a-HfO2 with OH coverage of 6.7 nm⁻², surface O atom (bonded to 2 Hf; 1.0 Å below the adsorbate-free surface's top heavy atom) beside the adsorbed product of the step O-H* + O-Hf(NEtMe)3* → (O)2Hf(NEtMe)2* + HNEtMe (earlier: Hf(NEtMe)4 binds at O-H and loses NEtMe as HNEtMe), coverage 0.84 per nm² by HSE06 ΔSCF on r²SCAN+rVV10 geometries (remark: its lab check passed, but had no case like this; one small patch, and a learned potential made the glass; the product may have lower forms) → core-level O 1s binding energy (from the vacuum level of the adsorbate-free surface, calibrated to one measured line) 533.82 eV, core-level O 1s binding-energy shift (relative to the substrate's own line) -0.53 eV